Calculated properties

WSn₂ (P6₂22, No. 180) was studied in r2SCAN (remark: without LO-TO splitting), where its highest optical phonon frequency at Γ equals 214 cm⁻¹.
TiTaAl₂ (P4/mmm, No. 123) was studied in PBEsol, where its formation enthalpy equals -0.3 eV/atom.